DFT results

compound & symmetry & case & method & mean atomic volume [A^3/atom] \\
\hline
NbSi$_2$W & Pmmm & at 3 GPa & PET-OMat-S (machine-learned potential) & 15 \\
Li2ZnSnS4 & I-42m & +0.75% uniaxial strain along [100] & DFT (LDA) & 20 \\